DFT results

## α-cristobalite SiO2(101) with 4.9 single silanols per nm², band of the Si-O stretch of OH bonded to Si (mixed with the bend of OH bonded to Si; the lower in wavenumber of 2 such; one mode per cell) at the reacting site after the step O-HfCl2(OH)* + H2O → O-HfCl(OH)2* + HCl (earlier: HfCl4 binds at O-H and loses Cl as HCl, then H2O replaces the grafted group's Cl with OH, releasing HCl), 1.6 nm² cell
r²SCAN+rVV10 results
remark: such values missed their lab check in r2SCAN+rVV10; the product may have lower forms
band position (harmonic approximation): 934 cm^-1